DFT results

Si(110) whose top-layer Si atoms each carry one H, etch step (*Si)(*SiH)SiCl2 + Cl(g) → (*SiH)SiCl3 + *Si• (Cl• breaking the Si-Si back bond; once the site has reacted with 1 HCl), 1.25 nm² surface cell; r2SCAN+rVV10 (remark: other bonds change too); equilibrium length of the newly formed Si-Cl bond in the optimized product structure: 2.05 Å